Calculated properties

Formula; Symmetry; Case; Theory; Remark; Result; observed
CuOsCa2O6; #225; -; DFT-PBE; -; "density of states within about 0.2 eV of the Fermi level 0.578 states/eV per atom; spin polarisation near the Fermi level 37.71 %"; -
TiMoN2; #164; -; DFT-PBEsol; -; volume 10 Å³/atom; -
Cu5ZnO6; #164; -; SevenNet-0 (machine-learned potential); without LO-TO splitting; top optical phonon 427 cm-1; -
defect chalcopyrite ZnGa2Se4; I-4; +1% biaxial strain in the (001) plane; PET-OMat-S (machine-learned potential); -; "energy relative to the unstrained cell 0.843 meV/atom; mean in-plane stress, positive in tension 0.532 GPa"; -
Nb3WIr4Si4; Pm; -; MACE-MPA-0 (machine-learned potential); -; energy of formation -0.7 eV/atom; -
ScHfFe4; F-43m; -; PET-OMat-S (machine-learned potential); -; bulk modulus 111 GPa; -
wurtzite AlSb; P63mc; +2.4% biaxial strain in the (11-20) plane, other dimensions held; DFT-PBE; doubtful; static permittivity 14; unstrained AlSb (F-43m): static permittivity 11 (300 K)
β-InGaO3; -; (001)-plane biaxial strain: +0.8%; DFT-PBEsol; doubtful; hole mass (harmonic mean over directions) 1.863 m_e; -
GeSnSe4; Imma; -; DFT-PBEsol; -; calculated band gap 0.0 eV; -
zinc-blende AlP; F-43m; -1.5% uniaxial strain along [001]; DFT-PBEsol; -; "lowest optical phonon at the zone centre (negative if imaginary) 435.2 cm⁻¹; mean electronic relative permittivity 8.334; long-wavelength refractive index (mean over directions) 2.887; birefringence (extraordinary less ordinary index) -0.019"; "unstrained AlP (zinc-blende, F-43m): electronic permittivity 7.5; unstrained AlP (zincblende, F-43m): refractive index 3 (300 K)"
CrFeAs2; #164; (0001)-plane biaxial strain: +1.5%; DFT (LDA); -; calculated band gap 0.0 eV; -
CuSe; -; two-dimensional crystal; SevenNet-l3i5 (machine-learned potential); -; lowest optical phonon at the zone centre (negative if imaginary) 70.46 cm⁻¹; -